Calculations on TaNbN$_{2}$ [P$\bar{3}$m1, trigonal] with DFT-PBE yield a density of 11.49 g/cm³, a mean distance to the nearest neighbour of 2.234 Å, a lattice constant a of 5.851 Å, a lattice constant c of 5.889 Å and a mean distance from the Nb site to its 6 nearest neighbours of 2.246 Å.
With DFT-r2SCAN, we obtain for PtFe$_{5}$ [P$\bar{3}$m1, trigonal] (at the lattice parameters of PtCu$_{5}$) a net magnetic moment of 2.40 μB per atom.
Calculations on AlBN2 [Cm] (at 12 GPa) with HSE06@PBE yield a calculated band gap of 3.57 eV.
With DFT-PBE, we obtain for Fe$_{3}$Ni$_{5}$Zn$_{2}$ [P4/mmm, tetragonal] ([100], [001] shear strain component = +4.5%) a density of states within about 0.2 eV of the Fermi level of 0.595 states/eV per atom, a spin polarisation near the Fermi level of -37.34 %, a largest spin moment on one atom of 2.680 μB, an energy relative to the unstrained cell of 8.389 meV/atom and a shear stress of 5.129 GPa.
With DFT-r2SCAN, we obtain for MnNiB3O7 [#67] a net magnetic moment of 0.50 μB per atom.
In the lab, ScN (Fm-3m) shows a Debye temperature of 721 K. Calculations on rock-salt scandium nitride [Fm$\bar{3}$m, cubic] with DFT-PBEsol yield a Poisson's ratio (Hill average) of 0.190, a longitudinal speed of sound in a polycrystal of 9.980 km/s, a transverse speed of sound in a polycrystal of 6.174 km/s and an elastic Debye temperature of 908.0 K.
Calculations on In3Ga2AlP6 [P3m1] (+1.2% biaxial strain in the (0001) plane) with DFT-PBEsol yield a strain normal to the (0001) plane of -0.573 %.
Calculations on rock-salt yttrium monosulfide with DFT (LDA) yield a density of states within about 0.2 eV of the Fermi level of 0.427 states/eV per atom and a mean Fermi velocity of 9.229 10⁵ m/s.
Calculations on SnSi3S8 [Pmmm] with DFT-PBEsol yield a volume of 18.8 Å³ per atom.
When PbTe (Fm-3m) is measured, the band gap is 0.32 eV (direct). With GW (G0W0@PBE), we obtain for rock-salt PbTe [Fm-3m] a calculated band gap of 0.90 eV.
Calculations on SnSiO$_{4}$ [C222$_{1}$, orthorhombic] (under uniaxial strain of +1.6% in the [100] direction) with DFT-PBE yield an energy relative to the unstrained cell of 0.156 meV/atom and a uniaxial stress, positive in tension of 0.357 GPa.
With DFT-PBEsol, we obtain for Sn4S5Se3 [Cm] (-3.6% uniaxial strain along [010], other dimensions held) an energy relative to the unstrained cell of 9.288 meV/atom and a uniaxial stress, positive in tension of -3.392 GPa.
Calculations on In3AlP4 [R3m] with DFT-PBEsol yield a volume of 24.1 Å³ per atom.
Calculations on Cd$_{2}$SSe [Cm, monoclinic] ([100], [010] shear strain component = +3%) with Stillinger-Weber (force field) yield an energy relative to the unstrained cell of 2.504 meV/atom and a shear stress of 1.019 GPa.
Calculations on TiMoCN [P3m1, trigonal] (+1% strain along the [1$\bar{1}$00] axis, no transverse cell relaxation) with AM05 yield a density of states within about 0.2 eV of the Fermi level of 0.362 states/eV per atom, an energy relative to the unstrained cell of 1.746 meV/atom and a uniaxial stress, positive in tension of 5.319 GPa.
Calculations on WReS$_{2}$Se$_{2}$ [P3m1, trigonal] with PBE+D3(BJ) yield a formation energy of -0.52 eV per atom.
With PBE+D3(BJ), we obtain for Ti$_{2}$S$_{3}$Te [P3m1, trigonal] (+2% biaxial (0001) strain at constant perpendicular cell length) a density of states within about 0.2 eV of the Fermi level of 0.621 states/eV per atom, an energy relative to the unstrained cell of 6.697 meV/atom and a mean in-plane stress, positive in tension of 2.806 GPa.
Calculations on B$_{2}$AsSb [P$\bar{4}$m2, tetragonal] ((001) plane strained biaxially by -2%) with WC yield a lowest optical phonon at the zone centre (negative if imaginary) of 149.3 cm⁻¹.
Calculations on PbGeMo$_{2}$Te$_{6}$ [R3, rhombohedral] ((0001) plane strained biaxially by +2%) with rev-vdW-DF2 yield a calculated band gap of 0.00 eV.
Calculations on zinc silicon nitride [P3m1, trigonal] with WC yield a mean electron effective mass of 0.22 electron masses.
With DFT-PBE, we obtain for GaAlN2 [Cm] (+1% biaxial strain in the (010) plane) a longest distance from Ga to its first shell of neighbours of 1.988 Å and a strain normal to the (010) plane of -0.558 %.
With DFT-PBE, we obtain for NaBiZrTiO$_{6}$ [Cm, monoclinic] (remark: doubtful) a mean electron effective mass of 2.45 electron masses.
With PBE+D3(BJ), we obtain for PbSnP$_{2}$ [R3m, rhombohedral] a mean electron effective mass of 0.39 electron masses.
With DFT-PBEsol, we obtain for Au$_{4}$NBr [P$\bar{4}$3m, cubic] (remark: doubtful) a mean electronic relative permittivity of 9.200 and a long-wavelength refractive index (mean over directions) of 3.033.
With DFT-PBEsol, we obtain for ReFePtNi [Pmmm, orthorhombic] (remark: not the ground state; doubtful: it includes the strain energy of another functional's geometry) a formation energy of 0.07 eV per atom.
Calculations on TaWSi$_{2}$C$_{4}$ [P3m1, trigonal] with DFT-r2SCAN yield a volume of 11.9 Å³ per atom.
Calculations on NaMo6Se8 [R-3] (+3% biaxial strain in the (10-10) plane, other dimensions held) with MACE-MPA-0 (machine-learned potential) yield an energy relative to the unstrained cell of 9.091 meV/atom and a mean in-plane stress, positive in tension of 2.033 GPa.
With DFT (LDA), we obtain for a free-standing 2D crystal of indium monosulfide an ionization potential of 6.59 eV.
Calculations on Heusler Co$_{2}$MnGa (+1.5% strain along the [110] axis, no transverse cell relaxation) with DFT-PBE yield a mean distance to the nearest neighbour of 2.475 Å, a shortest distance from Ga to its first shell of neighbours of 2.476 Å and a longest distance from Ga to its first shell of neighbours of 2.499 Å.
Measurements on SrWO4 (scheelite, I41/a) at ambient pressure find a = 5.417, c = 11.956 Å (powder, XRD Rietveld refinement). Measurements on SrWO4 (tetragonal, I41/a) at ambient pressure find a density of 6.372 g/cm³ (X-ray). Calculations on strontium tungstate [I4$_{1}$/a, tetragonal] (at p = 6 GPa) with DFT-r2SCAN yield a lattice constant a of 5.328 Å, a lattice constant c of 11.56 Å, a density of 6.787 g/cm³ and a mean distance to the nearest neighbour of 1.902 Å.
With PBE+D3(BJ), we obtain for Na$_{2}$BiSbO$_{6}$ [R3, rhombohedral] (+1% biaxial (0001) strain at constant perpendicular cell length) (remark: doubtful) a hole mass (harmonic mean over directions) of 5.593 m_e.
With MACE-MPA-0+D3(BJ) (machine-learned potential), we obtain for MgCd$_{2}$ZnTe$_{4}$ [Cm, monoclinic] a volume of 33.0 Å³ per atom.